DFT results

Within r2SCAN+rVV10, the etch step *Zn + *OH + HF(g) + HF(g) → *Zn-F + HF(g) + H2O(g) (HF turning OH into H2O, with a second HF as the proton's relay) on hydroxylated wurtzite ZnO(0001) (5.6 nm⁻² bridging OH) (periodic slab with a lateral area of 1.08 nm²) (remark: the polar slab has an unscreened field; the saddle covers only a later part of the step) is found to have a O-Zn distance at the transition state (a bond that the reaction breaks, longest of 3) of 3.61 Å. Within r2SCAN+rVV10, the ligand transfer F* + Hacac → acac* + HF, which hands acac to a top Zn atom (originally bonded to 5 F) on (110)-oriented ZnF2 surface (lateral cell area of 1.65 nm²) is found to have a r(O-Zn) at the TS, bond formed of 1.94 Å, a r(H-F) at the TS, bond formed of 0.96 Å, a H-O separation at the saddle point (bond broken in the reaction) of 2.14 Å, a F-Zn interatomic distance at the saddle point, shorter of two bonds the reaction breaks of 2.21 Å, a r‡(F-Zn), longer of two cleaved bonds of 2.97 Å and a minimum possible magnitude of the TS imaginary frequency of 196 cm^-1.